Tl2RuCl2Br4 in C2/m by TM -> magnetic moment per atom 0.22 μB per atom
Ru2Co in P-3m1 by DFT (PBEsol) -> D(E) averaged from about 0.4 eV below to about 0.4 eV above EF 1.314 states/eV per atom, spin polarization ratio near the Fermi energy -4.01 %, maximum spin magnetic moment on a single atom 0.866 μ_B